Calculated properties

* gaseous MoFCl3, name: trichlorofluoromolybdenum: binary-encounter-Bethe (BEB) theory on G0W0 levels//ωB97X-D3(BJ) (remark: not checked against measurements) total cross section for ionization by electron impact at 10 eV 0.0612 Å², total cross section for ionization by electron impact at 12 eV 0.292 Å², total cross section for ionization by electron impact at 15 eV 1.89 Å², total cross section for ionization by electron impact at 20 eV 5.63 Å², total cross section for ionization by electron impact at 30 eV 10.7 Å², total cross section for ionization by electron impact at 50 eV 14.7 Å²
* OsAl (Pm-3m), Fe in solid solution, chemical-potential range limited by precipitation of the pure elements or by vacancies forming spontaneously, without other compounds as competing phases: r2SCAN (remark: this method missed its lab check; this route is in doubt) equilibrium activation energy for diffusion by the Os vacancy mechanism, relative to its most stable site (Os-rich limit) 4.56 eV, equilibrium activation energy for diffusion by the Os vacancy mechanism, relative to its most stable site (Al-rich limit) 3.35 eV
* a-In–Ga–Zn–O with cation ratio In:Ga:Zn = 1:3:2, O atom (of a hydroxyl; neighbours Zn at 2.03 Å (which has 4 O), In at 2.22 Å (5 O), Ga at 2.27 Å (5 O); H at 0.975 Å; 0.98 Å from the defect) at interstitial H (charge +1; as a hydroxyl; nearest metals Zn at 2.2 Å, Zn at 2.4 Å, In at 2.6 Å, Zn at 2.6 Å and Ga at 2.9 Å), broadened by 1 eV, energy scale aligned to the experimental peak of ZnO: r²SCAN with a full core hole (remark: such values missed their lab check; a learned potential made the glass) photon energy at which the O K-edge absorption cross section first reaches 0.25 Mb 533.37 eV, spectral centroid E_c of the oxygen K-edge absorption in the range 528 to 548 eV 539.44 eV, X-ray absorption peak energy E_p (O K edge, 1st of 2 peaks) 534.9 eV, O K-edge NEXAFS peak energy (2nd peak out of 2) 538.7 eV
* cubic BN, O_N–Vac_B complex, charge +1, spin 3/2, about C3v symmetry, nucleus: N with 4 B at 1.56 to 1.57 Å, 2.41 Å from the atom with the most spin, mean of 6 alike: DD-PBE0 on HSE06 geometries (remark: a state with opposed spins is lower; not HSE06's ground state) ¹⁴N isotropic hyperfine coupling constant 2.60 MHz, ¹⁴N anisotropic hyperfine constant b (A∥ = a + 2b) 1.13 MHz, ¹⁴N quadrupole coupling constant e²qQ/h 0.42 MHz, net unpaired spin inside the atomic Voronoi polyhedron 0.052 electrons
* SiO2/Si(001) stack (structure 3), Si vacancy (charge -2; 3.4 Å into the Si from the interface; nearest its centre are Si at 0.8 Å, Si at 2.1 Å and Si at 2.2 Å) in a stack: PBEsol on HSE06 geometries (remark: atoms' shifts narrowly missed their lab check; one small model of the interface) defect-induced initial-state Si 2p CLS of a single atom at 0.8 Å from the centre of the defect -0.04 eV, defect-induced initial-state Si 2p CLS of a single atom at 2.1 Å from the centre of the defect -0.82 eV, defect-induced initial-state Si 2p CLS of a single atom at 2.2 Å from the centre of the defect -0.43 eV, defect-induced initial-state Si 2p CLS of a single atom at 2.3 Å from the centre of the defect -0.78 eV, defect-induced initial-state Si 2p CLS of a single atom at 3.0 Å from the centre of the defect -0.40 eV, defect-induced initial-state Si 2p CLS of a single atom at 3.4 Å from the centre of the defect -0.80 eV
* AlN, Ge_Al–S_N complex, charge -1, spin 1/2, about Cs symmetry, nucleus: N with 4 Al at 1.81 to 2.03 Å, 2.57 Å from the atom with the most spin: HSE06 ¹⁴N isotropic hyperfine coupling constant 6.22 MHz, ¹⁴N anisotropic hyperfine constant b (A∥ = a + 2b) 1.52 MHz, ¹⁴N quadrupole coupling constant e²qQ/h -1.03 MHz, asymmetry of the EFG tensor 0.19, net unpaired spin inside the atomic Voronoi polyhedron 0.027 electrons, s contribution to the site's PAW-sphere spin magnetisation 0.002 electrons
* amorphous In2O3, In atom (bonded to 6 O at 2.06 to 2.34 Å) (the lower in coupling of 2 such), defect-free, quenched sample 6: r2SCAN (remark: such values missed their lab check, which had only other elements; a learned potential made the glass; the sign means little, as η is near 1) C_Q(¹¹⁵In) -126 MHz, asymmetry η_Q of the quadrupole coupling tensor 0.92
* model 2 of the a-SiO2/a-InGaZnO4 interface with a nearby O vacancy and added N, at a depth of 2.3 Å in amorphous InGaZnO4 from interface 1: r2SCAN (remark: one site in one model; one charge is only metastable; the glass itself may hold the carrier; a nearby site is lower; a lower state of another sort isn't counted; includes a wider rearrangement of the stack; an unsure charge correction; the same calculation in HSE06 missed its lab check) ε(+4/+3) − E_VBM, a-InGaZnO4 1.55 eV